We ran r2SCAN on hexagonal Ru₂Ge (P6̄2m, No. 189) and found that its ρ_calc is 10.67 g/cm3, its ⟨d_NN⟩ is 2.423 Å, its lattice parameter a is 6.197 Å, its cell parameter along the c axis is 3.858 Å and its first-shell ⟨d⟩ at the Ru site is 2.734 Å.
When tetragonal ordered Cd₀.₅Zn₀.₅Se₀.₅Te₀.₅ (P4/nmm, No. 129) is calculated with r2SCAN, the ρ_calc is 6.835 g/cm3, the ⟨d_NN⟩ is 2.767 Å, the lattice parameter a is 4.027 Å, the cell parameter along the c axis is 11.52 Å and the mean bond length between the Zn site and its 6 nearest neighbours is 2.851 Å.
We ran HSE06 on orthorhombic Ag₂CdGeSSe₃ (Aem2, No. 39) and found that its ρ_calc is 5.396 g/cm3, its ⟨d_NN⟩ is 2.425 Å, its lattice parameter a is 8.194 Å, its lattice constant b is 8.292 Å and its cell parameter along the c axis is 12.13 Å.
We ran r2SCAN on trigonal Ga₆NP₄As (P3m1, No. 156) and found that its ρ_calc is 4.559 g/cm3, its ⟨d_NN⟩ is 2.269 Å, its lattice parameter a is 3.785 Å, its cell parameter along the c axis is 18.52 Å and its first-shell ⟨d⟩ at the Ga site is 2.317 Å.
We ran PBEsol on CeMn3B2 (P6/mmm) and found that its ρ_calc is 7.923 g/cm3, its ⟨d_NN⟩ is 2.238 Å, its lattice parameter a is 5.187 Å, its cell parameter along the c axis is 2.938 Å and its mean bond length between the Mn site and its 4 nearest neighbours is 2.098 Å.
We ran r2SCAN on rhombohedral Sn₂Cd₃Te₅ (R3̄m, No. 166) and found that its ρ_calc is 6.775 g/cm3, its ⟨d_NN⟩ is 3.081 Å, its lattice parameter a is 4.387 Å, its cell parameter along the c axis is 53.51 Å and its mean bond length between the Cd site and its 6 nearest neighbours is 3.064 Å.
We ran rVV10 on C4MnNSe5 (C2/c) and found that its ρ_calc is 3.171 g/cm3, its ⟨d_NN⟩ is 1.703 Å, its lattice parameter a is 12.59 Å, its lattice constant b is 7.029 Å, its cell parameter along the c axis is 12.16 Å and its β (conventional cell) is 94.62 degrees.
When rhombohedral MnAlBSnO₆ (R3, No. 146) is calculated with PBEsol, the ρ_calc is 4.951 g/cm3, the ⟨d_NN⟩ is 1.679 Å, the lattice parameter a is 4.926 Å, the cell parameter along the c axis is 14.72 Å and the mean bond length between the Mn site and its 6 nearest neighbours is 2.167 Å.
When monoclinic Co₂Fe₅Ni₅ (C2/m, No. 12) is calculated with r2SCAN, the ρ_calc is 8.563 g/cm3, the ⟨d_NN⟩ is 2.448 Å, the lattice parameter a is 11.00 Å, the lattice constant b is 3.621 Å, the cell parameter along the c axis is 7.627 Å and the β (conventional cell) is 118.1 degrees.
When tetragonal Li₅PO (P4/mmm, No. 123) is calculated with PBEsol, the ρ_calc is 1.768 g/cm3, the ⟨d_NN⟩ is 2.260 Å, the lattice parameter a is 3.706 Å, the cell parameter along the c axis is 5.587 Å and the mean bond length between the O site and its 8 nearest neighbours is 2.165 Å.
We ran r2SCAN on monoclinic CuNiO₂ (C2/c, No. 15) and found that its ρ_calc is 6.260 g/cm3, its ⟨d_NN⟩ is 1.850 Å, its lattice parameter a is 11.63 Å, its lattice constant b is 2.938 Å, its cell parameter along the c axis is 5.091 Å and its β (conventional cell) is 109.8 degrees.
When cubic Li₂CdSi (F4̄3m, No. 216) is calculated with r2SCAN, the ρ_calc is 4.027 g/cm3, the ⟨d_NN⟩ is 2.745 Å, the lattice parameter a is 6.338 Å and the mean bond length between the Cd site and its 8 nearest neighbours is 2.745 Å.
We ran r2SCAN on RbKBi2P2O (I4mm) and found that its ρ_calc is 5.340 g/cm3, its ⟨d_NN⟩ is 2.742 Å, its lattice parameter a is 4.813 Å, its cell parameter along the c axis is 16.66 Å and its mean bond length between the Bi site and its 2 nearest neighbours is 2.407 Å.
We ran r2SCAN on tetragonal PbCdSeTe (P4̄m2, No. 115) and found that its ρ_calc is 5.809 g/cm3, its ⟨d_NN⟩ is 2.827 Å, its lattice parameter a is 4.664 Å, its cell parameter along the c axis is 13.83 Å and its mean bond length between the Pb site and its 4 nearest neighbours is 3.045 Å.
We ran PBEsol on tetragonal LiCuSO₄ (I4̄, No. 82) and found that its ρ_calc is 3.283 g/cm3, its ⟨d_NN⟩ is 1.642 Å, its lattice parameter a is 4.733 Å, its cell parameter along the c axis is 7.520 Å and its mean bond length between the Cu site and its 4 nearest neighbours is 2.067 Å.
We ran HSE06 on rhombohedral ordered Na₀.₅Li₀.₅TaO₃ (R3, No. 146) (R3-type order, 23% pairs of dissimilar atoms) and found that its ρ_calc is 6.393 g/cm3, its ⟨d_NN⟩ is 1.899 Å, its lattice parameter a is 5.345 Å and its cell parameter along the c axis is 30.73 Å.
We ran r2SCAN on orthorhombic Pd₆FeAl₂ (Fmmm, No. 69) and found that its ρ_calc is 9.609 g/cm3, its ⟨d_NN⟩ is 2.561 Å, its lattice parameter a is 4.147 Å, its lattice constant b is 10.01 Å, its cell parameter along the c axis is 12.47 Å and its mean bond length between the Fe site and its 12 nearest neighbours is 2.690 Å.
We ran PBEsol on rhombohedral IrAsF₆ (R3̄, No. 148) and found that its ρ_calc is 5.899 g/cm3, its ⟨d_NN⟩ is 2.011 Å, its lattice parameter a is 5.135 Å, its cell parameter along the c axis is 14.10 Å and its mean bond length between the As site and its 6 nearest neighbours is 2.057 Å.
When CaGa2SSe3 (P1) is calculated with HSE06, the ρ_calc is 4.027 g/cm3, the ⟨d_NN⟩ is 2.403 Å, the lattice parameter a is 6.318 Å, the lattice constant b is 6.296 Å, the cell parameter along the c axis is 6.373 Å and the mean bond length between the Ca site and its 4 nearest neighbours is 2.921 Å.
When tetragonal YbH₄P₂ (I4₁/amd, No. 141) is calculated with HSE06, the ρ_calc is 3.451 g/cm3, the ⟨d_NN⟩ is 1.640 Å, the lattice parameter a is 5.973 Å, the cell parameter along the c axis is 12.89 Å and the mean bond length between the P site and its 2 nearest neighbours is 1.414 Å.
When Ni4GeSi (P4/mmm) is calculated with r2SCAN, the ρ_calc is 7.331 g/cm3, the ⟨d_NN⟩ is 2.290 Å, the lattice parameter a is 3.656 Å, the cell parameter along the c axis is 5.687 Å and the mean bond length between the Ni site and its 4 nearest neighbours is 2.316 Å.
When orthorhombic TaNbPt (Fmmm, No. 69) is calculated with r2SCAN, the ρ_calc is 14.71 g/cm3, the ⟨d_NN⟩ is 2.685 Å, the lattice parameter a is 5.183 Å, the lattice constant b is 8.968 Å, the cell parameter along the c axis is 9.110 Å and the mean bond length between the Pt site and its 10 nearest neighbours is 2.716 Å.
We ran r2SCAN on TaSi3C2Ge2 (P-4m2) and found that its ρ_calc is 6.183 g/cm3, its ⟨d_NN⟩ is 2.109 Å, its lattice parameter a is 3.058 Å, its cell parameter along the c axis is 12.48 Å and its mean bond length between the Ta site and its 8 nearest neighbours is 2.869 Å.
When monoclinic CsNaZn₃O₄ (Cm, No. 8) is calculated with r2SCAN, the ρ_calc is 5.386 g/cm3, the ⟨d_NN⟩ is 2.094 Å, the lattice parameter a is 11.95 Å, the lattice constant b is 3.514 Å, the cell parameter along the c axis is 8.369 Å and the β (conventional cell) is 133.1 degrees.